crystal, space group, case, functional, "linear CTE at 300 K (MD, universal potential) [×10⁻⁶ K⁻¹]"
ZrVF6, Fm-3m, temperature: 800, "PET-OMat, by classical dynamics at 300 K", -1.9